Calculated properties

yttrium palladium oxide Y2Pd2O5 in No. 84
functional: DFT (r2SCAN)
density: 6.96 g/cm³
ΔE vs. competing phases: 5 meV atom⁻¹
E_coh: 5.80 eV atom⁻¹

Ca6CBi2 in P4/mmm, (110) surface
functional: DFT (r2SCAN)
ionization potential (IP): 2.2 eV

cobalt chromium rhodium sulfide Co2CrRh3S8 in No. 166, double counting: following, bands: r2scan, kelvin: 600, wavelength: 633
functional: r2SCAN+DMFT at 600 K with no U on the anions
DMFT-calculated reflectivity R at λ = 633 nm: 37 %
absorption coefficient at a wavelength of 633 nm from dynamical mean-field theory: 28.3 per μm
optical absorption edge of the insulator at α = 5 μm⁻¹ from dynamical mean-field theory: 0.8 eV
α_sol (200 nm insulator film, DMFT): 92 %

cadmium arsenide CdAs2 in No. 20
functional: DFT (r2SCAN)
bulk elastic modulus: 43 GPa

In4Sb3P in Pmm2
functional: r2SCAN+rVV10
bulk elastic modulus: 50 GPa

Ca2Th3BAs3 in No. 193
functional: DFT (r2SCAN)
modulus of rigidity: 37 GPa
elastic modulus: 94.8 GPa

Ag2MgTe2 in Fdd2, carriers: both
functional: hybrid DFT (HSE06)
smallest HSE06 direct gap between the first and second conduction bands near the band edge (up to 5 eV): 0.31 eV
minimum effective mass of holes over all directions at the HSE06 level: 0.28 m0
mh* in the heaviest direction (HSE06): 0.71 m0
assured DOS mass md* for holes from HSE06: 0.46 m0
p-type Fermi surface complexity factor calculated with the HSE06 hybrid functional: 1.0
assured HSE06 complexity factor for holes: 1.0

In3GaSeS3 in No. 6
functional: r2SCAN+rVV10
theoretical minimum direct band gap: 2.02 eV